Computed values

Q: What does DFT (r2SCAN) give for Si on C's site next to interstitial H in 4H-SiC in P63mc (4H polytype, charge -1, Cs symmetry, atom: the defect's H, with 3 Si as neighbours)?
A: The highest local vibrational mode (LVM) frequency with only this atom allowed to move is 1911 cm^-1, the ν̃_E (intermediate-stiffness axis, all other atoms fixed) is 1429 cm^-1 and the Einstein-oscillator wavenumber ν̃_E for one atom vibrating along its axis of smallest force constant in an otherwise rigid lattice is 1321 cm^-1.

Q: What does DFT (r2SCAN) give for interstitial C adjacent to interstitial F in diamond cubic Si in Fd3̄m, cubic (charge -1, Cs symmetry, atom: the defect's C, with 3 Si as neighbours) (remark: further local modes may be missing)?
A: The highest local vibrational mode (LVM) frequency with only this atom allowed to move is 881 cm^-1, the ν̃_E (intermediate-stiffness axis, all other atoms fixed) is 819 cm^-1 and the Einstein-oscillator wavenumber ν̃_E for one atom vibrating along its axis of smallest force constant in an otherwise rigid lattice is 243 cm^-1.